DFT results

Within rev-vdW-DF2, the surface reaction CH3CH(CH3)NC(CH3)O(ads) + O(ads) → CH3C(CH3)NC(CH3)O(ads) + OH(ads) on Cu(111) is found to have a breaking C-H bond distance at the TS of 1.48 Å, a d(H–O) at the transition state for the incipient bond of 1.10 Å, a ν_imag of the transition state (magnitude, slab frozen) of 659 1/cm, a net QTAIM charge on the adsorbate in the transition state of -1.15 e and a ZPE correction to the forward barrier of -0.16 eV. Within PBEsol, polar orthorhombic (Pca21) Hf0.5Zr0.5O2 with Sr on 6.25% of the cation sites and compensating vacancies on 3.12% of the O sites ((001) film at -2% biaxial strain, one quasi-random Hf15Zr15Sr2O62 cell, single domain, axis 1 the long one and 3 along the polarization as counted from fluorite) (remark: not checked against measurements) is found to have a stiffness matrix element C44 of 84 GPa, a stiffness matrix element C55 of 81 GPa and a stiffness matrix element C66 of 113 GPa. A phosphorus-for-oxygen substitution in alpha-BeO was studied in r2SCAN, where its shortest P–Be bond length, q = 0 equals 1.93 Å, its displacement of P from the lattice site in charge state 0 equals 0.07 Å, its shortest P–Be bond length, q = -1 equals 1.89 Å and its displacement of P from the lattice site in charge state -1 equals 0.01 Å. Within r²SCAN + Landauer transport, the VSi2/O/VSi2 stack ((0001)-oriented C40 leads, 2.8 O atoms/nm²) (listed from the bottom up, close-packed rows parallel) (remark: this method missed its lab check on sharp joins of pure metals; an idealized interface; its magnetic state is unsure) is found to have a resistance–area product (RA) of 1.85 fΩ m², a mean probability of electron backscattering at the interface of 42.3 % and a ballistic Landauer conductance per unit area of 0.2288 ×10¹⁵ S/m². a single gas-phase pair of neutral Se and Mo atoms (lowest electronic state found, head-on collision, by centre-of-mass energy) was studied in scalar-relativistic CCSD(T) (remark: not checked against measurements; less sure, as one determinant describes the pair poorly), where its distance of closest approach at 100 eV equals 1.123 Å. monoclinic (P21/c) ZrO2 with Ga on 12.5% of the cation sites and F on 6.25% of the anion sites (stress-free, one quasi-random Zr28Ga4O60F4 cell) was studied in r2SCAN (remark: not checked against measurements), where its energy relative to the polar orthorhombic Pca2_1 phase equals -37.9 meV per formula unit. Within rev-vdW-DF2, the reaction Mo(NH)F4* → Mo(HF)NF3* on Mo/N-terminated β-Mo2N(001) is found to have a breaking N-H bond distance at the TS of 1.33 Å, a d(F–H) at the transition state for the incipient bond of 1.15 Å, a ν_imag of the transition state (magnitude, slab frozen) of 815 1/cm, a net QTAIM charge on the adsorbate in the transition state of -1.60 e and a ZPE correction to the forward barrier of -0.13 eV. Within optB88-vdW//rev-vdW-DF2, N/TiSi(210) (atomic adlayer, Si-terminated substrate, b < c < a) (0.97 nm² cell) (remark: not checked against measurements) is found to have an average formation energy per adsorbate at a coverage of 1.0 nm⁻², relative to gas-phase N2 of -1.24 eV, an average formation energy per adsorbate at a coverage of 4.1 nm⁻², relative to gas-phase N2 of -1.24 eV, an average formation energy per adsorbate at a coverage of 6.2 nm⁻², relative to gas-phase N2 of -1.14 eV and an average formation energy per adsorbate at a coverage of 8.2 nm⁻², relative to gas-phase N2 of -1.08 eV. an isolated pair of neutral Cs and Re atoms (lowest electronic state found, relative to the separate atoms) was studied in scalar-relativistic MP2 (remark: not checked against measurements), where its interaction energy at a separation of 1.1 Å equals 213.9 eV. Within HSE06 on r²SCAN+rVV10 geometries, a substrate-free Hf0.5Zr0.5O2 film with a thickness of 3 cation layers, cut parallel to the (001) plane of the polar Pca21 crystal (polar axis c, Hf and Zr in alternate planes, with 1 × (OH⁻ added on the positive face and H⁺ added on the negative face) per 26 Å² cell) (remark: not checked against measurements; sensitive to the arrangement of H; the k-mesh can miss a band edge) is found to have an ionisation energy of the positively polarised face of 6.92 eV, an IP on the negative side of the polarization of 7.23 eV, an EA of the positively polarized surface of 2.17 eV, an EA of the negatively polarized surface of 2.48 eV and a calculated electronic band gap (counting any surface states) of 4.75 eV. Within LAK on r²SCAN geometries, an O atom (bonded to 2 In and 1 Zn; 3.42 Å from the defect) at interstitial H (charge +1; as a hydroxyl; nearest metals Zn at 2.5 Å, Zn at 2.6 Å, Zn at 2.6 Å, Zn at 2.7 Å and Zn at 2.7 Å) in In-Zn-O in the amorphous phase (In:Zn at. ratio 1:1) (remark: such values missed their lab check; a learned potential made the glass; the structure isn't a minimum in HSE06; includes a lasting rearrangement of the glass) is found to have a C_Q (e²qQ/h) of ¹⁷O of 4.01 MHz. The reaction Si-H* + Ge2H6 → Si-GeH2(GeH3)* + H2 on H-terminated Si(100)-(2×1), one H per surface dimer atom (1.18 nm² cell) was studied in ωB97M-V//r²SCAN+rVV10 (remark: r2SCAN+rVV10 missed its lab check on barriers), where its Ea from the adsorbed state equals 2.90 eV and its transition-state energy referenced to the reactants at infinite separation equals 2.40 eV. Within PBE0-D3(BJ)//ωB97X-D3(BJ), the gas-phase ion-pair formation e⁻ + GeH2Me → GeHMe⁺ + H⁻ + e⁻ (remark: not checked against measurements) is found to have a thermochemical threshold at 0 K of 10.08 eV. Within rev-vdW-DF2, cleavage of hydrogen from surface-bound (CH3)3CNH, with (CH3)3CN and H both staying adsorbed, on TaSi2(10-12) terminated by silicon (remark: this method missed its lab check) is found to have an activation energy (Ea) relative to the adsorbed reactant state of 1.16 eV. Within transition-state theory on r²SCAN+rVV10, the reaction Ta-O + HF → Ta-F + H-O of one molecule with one Ta-O bond in Ta2O5 glass (at one 2.01 Å bond picked for a low transition state, with the attacked Ta bonded to 5 O, and the leaving O to 3 Ta at angles of 100° and 141° to the bond) (remark: not checked against measurements; a learned potential made the glass; the search is unsure in glasses with a metal; the attacked bond doesn't fully break; no tunnelling or back reaction) is found to have a log10 of the rate constant in s⁻¹ from the pre-reaction complex at 400 °C of 9.7, a reaction rate per bond at 400 °C in equilibrium with a gas reservoir at 1 bar (log10 of the value in s⁻¹) of 7.3, a log10 of the rate constant in s⁻¹ from the pre-reaction complex at 900 °C of 11.0 and a reaction rate per bond at 900 °C in equilibrium with a gas reservoir at 1 bar (log10 of the value in s⁻¹) of 6.5. Within r2SCAN, F at a vacancy trap on the Ti sublattice of titanium nitride TiN (space group Fm-3m) (F next to 3 Ti and 4 N) is found to have a lowest of the three local vibrational mode energies of F (host atoms fixed) of 37 meV, a F LVM energy (middle of 3 modes, fixed host) of 62 meV and an energy of the highest of the three local vibrational modes of F in a frozen host lattice of 62 meV. the reaction Ni(iPr-amd)* + H* → Ni* + HiPr-amd* on Al/Ni-terminated NiAl(110) (HiPr-amd: N,N'-diisopropylacetamidine, iPr-amd: N,N'-diisopropylacetamidinate) was studied in RPBE//rev-vdW-DF2 (remark: this method puts whole depositions too far uphill), where its reaction energy with each species adsorbed separately equals 0.24 eV. Within a collision-limit estimate on r²SCAN-D4//PBE0-D3(BJ), the gas-phase reaction BMe2Et → BMe2 + Et (remark: not checked against measurements) is found to have an upper-bound log10 k(p→∞) at 200 °C, with k in s⁻¹ of -22.0, an upper-bound log10 k(p→∞) at 300 °C, with k in s⁻¹ of -14.7 and an upper-bound log10 k(p→∞) at 400 °C, with k in s⁻¹ of -9.5. Within r²SCAN on r²SCAN+rVV10 geometries, one HF molecule in amorphous Si:H at 10 at.% H concentration (cell composition H12Si108) (at one cell's bottleneck, in a ring of 16 Si atoms, centred 1.39 Å from the nearest atom of the undisturbed glass, closest contact H to H 1.22 Å) (remark: not checked against measurements; a learned potential made the glass; for the intact gas, which may also react with the glass) is found to have a permeation activation energy EP (maximum along the most favorable pathway through the glass, measured from the free gas) of 0.86 eV and an energy barrier for diffusion along the easiest path through the glass (highest point minus lowest-energy site) of 1.04 eV. Within B3LYP-D4/C-PCM with 12 explicit outer waters, [MoF(OH)4(H2O)]− in water (octahedral, triplet) is found to have a ⟨d(Mo–F)⟩ of 2.059 Å, a mean Mo–OH bond distance of 1.991 Å, a mean Mo–O(aqua) distance of 2.280 Å, a number of H-bonds donated by the solute to the outer waters of 5 and a no. of H-bonds accepted from outer H₂O of 7. Within ωB97M-V//ωB97X-D3(BJ), the gas-phase dissociation SiF4(py)⁺ (in loosely held pieces) → SiF4 + pyridine⁺ (py: pyridine) (remark: not checked against measurements) is found to have a reaction energy for dissociation at 0 K of 0.13 eV. Within r2SCAN, the Σ5 (001) twist grain boundary in rock-salt TiC (remark: not checked against measurements) is found to have an interfacial energy of the grain boundary of 1.998 J m⁻² and an excess volume divided by interface area, δV of -0.02 Å. Within CCSD(T)//ωB97X-D3(BJ), gas-phase Sn(SH)2⁺ production via e⁻ + Sn(SH)3 → Sn(SH)2⁺ + SH + 2e⁻ (remark: not checked against measurements) is found to have a thermochemical threshold at 0 K of 10.06 eV. The reaction PhPO3H2 → C6H6O3P* + H* (by O-H scission, opening one of the surface's Si-O bonds; PhPO3H2 = phenylphosphonic acid) on a-SiO2 (4.1 OH/nm²) (1.45 nm² cell, gas at 10 Pa) was studied in transition-state theory on ωB97M-V//r²SCAN+rVV10 (remark: r2SCAN+rVV10 missed its lab check on sticking probabilities; one patch of a glass that a learned potential made; the slab has a lower form; with estimated vibrations), where its common logarithm of the forward reaction rate coefficient (per second, from the adsorbed state) at 250 °C equals 0.0. CH3C(O)CHCCHC* → CH2C(O)CHCCHC* + H* on Ir(111) was studied in rev-vdW-DF2, where its breaking C-H bond distance at the TS equals 1.46 Å, its ν_imag of the transition state (magnitude, slab frozen) equals 789 1/cm, its net QTAIM charge on the adsorbate in the transition state equals -0.80 e and its ZPE correction to the forward barrier equals -0.15 eV. Within LAK on r²SCAN geometries, an O atom (neighbours Ga at 1.84 Å (which has 4 O), Ga at 1.96 Å (3 O), Zn at 2.10 Å (4 O), Ga at 2.33 Å (5 O); 2.71 Å from the defect) at an O vacancy (charge +1; the missing O was bonded to 1 In and 2 Ga; nearest metals Ga at 1.7 Å, In at 2.7 Å, Ga at 2.9 Å, Ga at 3.0 Å and Zn at 3.1 Å) in amorphous In-Ga-Zn oxide (In:Ga:Zn = 1:2:1) (remark: a learned potential made the glass; this form is never the stable one in HSE06) is found to have a l = 0 component of the spin population in the atom's PAW augmentation sphere of 0.006 electrons and a p component of the local spin magnetization in the PAW sphere of 0.051 electrons. gaseous CaI⁺ (singlet, cation of: calcium monoiodide) was studied in ωB97X-D3(BJ), where its Hirshfeld charge of the calcium atom equals 1.19 e and its Hirshfeld charge of the iodine atom equals -0.19 e. Within PBEsol, the Cu_4 cluster supported on bare rutile TiO2(110) (lowest form found, unreacted with the surface) (remark: the same calculation in r2SCAN+rVV10 missed its lab check; depends on the slab's thickness) is found to have an Eb = [n E_adatom/slab − E_cluster/slab − (n − 1) E_slab]/n of 0.45 eV, an E_detach (one atom to an isolated adatom) of 0.53 eV, an excess energy per atom relative to the bulk metal of 1.48 eV, an Eb = (E_slab + n E_atom − E_cluster/slab)/n of 2.60 eV and a fragmentation energy into adsorbed clusters of 2 and 2 atoms of 0.60 eV. An O atom (neighbours Ga at 1.83 Å (which has 3 O), In at 2.10 Å (6 O), In at 2.21 Å (5 O); 3.01 Å from the defect) at an O vacancy (charge +1; the missing O was bonded to 2 In, 1 Ga and 1 Zn; nearest metals Ga at 1.6 Å, In at 2.2 Å, In at 2.3 Å, Zn at 2.6 Å and Ga at 3.2 Å) in amorphous phase of In-Ga-Zn-O with 3:1:1 cation stoichiometry was studied in r2SCAN (remark: a learned potential made the glass; the structure isn't a minimum in HSE06; it may ionize in a larger cell; this form is never the stable one in HSE06), where its l = 0 component of the spin population in the atom's PAW augmentation sphere equals 0.005 electrons and its p component of the local spin magnetization in the PAW sphere equals 0.041 electrons. La in place of Hf paired with a vacancy of O at the 180° domain wall on (010) in polar orthorhombic (Pca21) Hf0.5Zr0.5O2 (with the tetragonal pattern kept and the polar layers in register, cations ordered in planes that alternate along c, charge +1, defect at (0, 0, 0) and (-0.25, -0.25, -0.25) of the non-polar parent's cell, 3-fold O site, one defect per 53 Å² of wall) was studied in LDA on r²SCAN+rVV10 geometries (remark: not checked against measurements; the defect's form is only metastable; uncorrected for its images' field, which can attract the wall; the defect changes its form as the wall passes), where its absolute value of the defect energy difference between the two domains equals 0.318 eV. Within r²SCAN+rVV10//rev-vdW-DF2, CH2* → CH* + H* on Ni/Si-terminated NiSi(111) (remark: not checked against measurements) is found to have a reaction energy with each species adsorbed separately of -0.02 eV. the fcc Ir(111) / 4 atomic planes of fcc Al(111) / fcc Ir(111) junction (listed from the bottom up, strained by up to 2.5%, close-packed rows parallel, the two leads twinned) was studied in LAK + Landauer transport (remark: the same calculation in r2SCAN missed its lab check on sharp joins of pure metals; an idealized interface; a layer is distorted or partly rebuilt), where its resistance–area product (RA) equals 1.84 fΩ m², its mean probability of electron backscattering at the interface equals 76.9 % and its ballistic Landauer conductance per unit area equals 0.4180 ×10¹⁵ S/m².